amorphous InGaZnO4 generated with a cooling rate of 270 K/ps, Zn atom (bonded to 4 O at 1.89 to 2.11 Å) (the 3rd highest in coupling of 3 such), defect-free, melt-quenched sample 8 / LAK on r²SCAN geometries (remark: such values missed their lab check; a learned potential made the glass) / ⁶⁷Zn NMR quadrupolar coupling parameter C_Q: -29.5 MHz